Calculated properties

crystal & case & functional & remark & log10(p$_{vap}$/Pa) at 25 °C & log10(p$_{vap}$/Pa) at 75 °C & log10(p$_{vap}$/Pa) at 125 °C & log10(p$_{vap}$/Pa) at 175 °C & sublimation point at 1 Torr [K] \\
\hline
solid Mo(C4H6F3O)4O (C4H6F3O has SMILES CC(C)([O-])C(F)(F)F) & molecular crystal, space group P-1, hypothetical packing copied from the W analogue & r2SCAN-D4//rev-vdW-DF2 & the same calculation in rev-vdW-DF2 missed its lab check on differences between like compounds; melting and decomposition are ignored; this method overstates metal-organics' vapor pressures, on average over tenfold; a very soft mode may overstate the entropy and pressure & -1.4 & 1.4 & 3.4 & 4.9 & 365 \\